DFT results

- m-hafnium dioxide, nitrogen–copper complex (N_O–Cuᵢ), charge +1, spin 1/2, on the O site with 3 Hf at a mean 2.08 Å, about C1 symmetry, nucleus: Cu with 1 N at 1.90 Å, 3 O at 1.94 to 1.95 Å and 2 Hf at 2.52 to 2.54 Å, part of the defect and with the most spin: r2SCAN on HSE06 geometries (remark: transition-metal guests' couplings missed their lab check; the orbital term is left out, and may be large) anisotropic part (A∥ − A_iso)/2 of the ⁶³Cu hyperfine interaction -201 MHz
- 3C-carborundum (F4̄3m), copper-for-silicon substitution (Cu_Si), 3C polytype, charge -1, spin 1, about C3v symmetry, nucleus: Cu with 4 C at 1.99 to 2.02 Å, part of the defect and with the most spin: PBEsol on HSE06 geometries (remark: transition-metal guests' couplings missed their lab check; the orbital term is left out, and may be large) anisotropic part (A∥ − A_iso)/2 of the ⁶³Cu hyperfine interaction -41.0 MHz